DFT results

HSE06+rVV10 on r2SCAN+rVV10 geometries gives single Sc atom on free-standing ML 1H-MoSe$_2$ with one empty Se column (adatom at its adsorption site, supercell with 79 sheet atoms) an ε$_{HOMO}$ relative to E$_{vac}$ on the atom's side of -5.10 eV and an energy of the lowest unoccupied state referenced to the atom-side vacuum level of -3.90 eV.
HSE06+rVV10 on r2SCAN+rVV10 geometries gives one Re atom on free-standing monolayer 1H-MoTe2 with one Te vacancy in the upper face (where it lands from above, in a periodic sheet of 62 atoms) an ε$_{HOMO}$ relative to E$_{vac}$ on the atom's side of -5.17 eV and an energy of the lowest unoccupied state referenced to the atom-side vacuum level of -4.30 eV.
HSE06+rVV10 on r2SCAN+rVV10 geometries predicts that single Cs atom on free-standing ML 1T-HfS$_2$ with a top-bottom S vacancy pair at the shortest possible separation (adatom at its adsorption site, supercell with 46 sheet atoms) has an ε$_{HOMO}$ relative to E$_{vac}$ on the atom's side of -3.93 eV and an energy of the lowest unoccupied state referenced to the atom-side vacuum level of -3.64 eV.
HSE06+rVV10 on r2SCAN+rVV10 geometries predicts that one Pb atom on free-standing monolayer 1H-MoSe2 with one Mo vacancy (where it lands, in a periodic sheet of 80 atoms) has an ε$_{HOMO}$ relative to E$_{vac}$ on the atom's side of -5.29 eV and an energy of the lowest unoccupied state referenced to the atom-side vacuum level of -4.49 eV.
HSE06+rVV10 on r2SCAN+rVV10 geometries gives single V atom on free-standing ML 1T-ZrS$_2$ with a top-bottom S vacancy pair at the shortest possible separation (adatom at its adsorption site, supercell with 46 sheet atoms) an ε$_{HOMO}$ relative to E$_{vac}$ on the atom's side of -5.35 eV and an energy of the lowest unoccupied state referenced to the atom-side vacuum level of -4.84 eV.
r2SCAN+rVV10 predicts that single Hf atom on free-standing ML 1H-MoTe$_2$ with one empty Te column (adatom at its adsorption site, supercell with 61 sheet atoms) has an ε$_{HOMO}$ relative to E$_{vac}$ on the atom's side of -4.69 eV and an energy of the lowest unoccupied state referenced to the atom-side vacuum level of -3.83 eV.